When ScZrRh₂ (P4/mmm, tetragonal) is calculated with DFT (PBEsol), the lowest zone-center optical phonon frequency (negative if imaginary) is 108.6 1/cm, the basal-plane ρ_e-ph at 300 K is 20.81 μΩ cm, the c-axis ρ_e-ph at 300 K is 17.90 μΩ cm, the dimensionless electron–phonon coupling λ_el-ph is 0.557 and the mean free path of electrons at 300 K is 5.315 nm. When EuLiSF (P4/nmm, tetragonal) is calculated with SevenNet-l3i5 (machine-learned potential), the formation energy is -2.45 eV atom⁻¹.